First-principles data

Sb4Se3S3 [Pmc21], holes by HSE06 + spin-orbit coupling => Seebeck coefficient at 900 K (doping 1e+18 per cm³) 719 μV/K, Seebeck coefficient at 900 K (doping 1e+19 per cm³) 528 μV/K, Seebeck coefficient at 900 K (doping 1e+20 per cm³) 331 μV/K, Seebeck coefficient at 900 K (doping 1e+21 per cm³) 146 μV/K
monoclinic BaCO3 [P21/m] by r2SCAN meta-GGA => energy of formation -2.44 eV/atom; vs experiment: BaCO3 (witherite, Pnma): formation enthalpy -1216.3 kJ/mol (298 K)
Sr3CuPtO6 [C2/c, no. 15] by r²SCAN and HSE06 => strongest infrared line 514 cm-1, strongest infrared line's intensity 888 km/mol, total infrared intensity 5813 km/mol, highest polar longitudinal frequency 632 cm-1
YMg2ZrAu4 [P4/mmm, no. 123] by PBEsol + spin-orbit coupling => electron phonon coupling lambda 0.79, three lowest branches share of lambda 52 %, superconducting temperature 2.1 K, superconducting temperature anisotropic 2.3 K, superconducting temperature by McMillan's formula 2.4 K, superconducting temperature by Allen and Dynes formula 2.5 K
Sr2InGaO5 [Cmc2_1, no. 36], evaluated at temperature T = 300 K by r2SCAN meta-GGA => lattice thermal conductivity within one 100 nm grain (a) 5.8 W/(m K), lattice thermal conductivity within one 100 nm grain (b) 2.4 W/(m K), lattice thermal conductivity within one 100 nm grain (c) 2.4 W/(m K)
MgIn2SnAs4 [I-42m, no. 121], evaluated at temperature T = 600 K by r²SCAN+rVV10 => lattice thermal conductivity (a) 5.5 W/(m K), lattice thermal conductivity (b) 5.5 W/(m K), lattice thermal conductivity (c) 5.5 W/(m K)
Zn2GaPN4 [I-4, no. 82] by r2SCAN meta-GGA => electronic permittivity 5.13, ionic permittivity 4.83, refractive index 2.26, birefringence 0.013, reflectance below the gap 0.150, electronic polarisability 11.7 Å³ per formula unit
cubic sodium thioantimonate, mobile holes (h⁺) by r²SCAN + spin-orbit coupling => Seebeck coefficient at 300 K (doping 1e+18 per cm³) 620 μV/K, Seebeck coefficient at 300 K (doping 1e+19 per cm³) 423 μV/K, Seebeck coefficient at 300 K (doping 1e+20 per cm³) 235 μV/K, Seebeck coefficient at 300 K (doping 1e+21 per cm³) 86 μV/K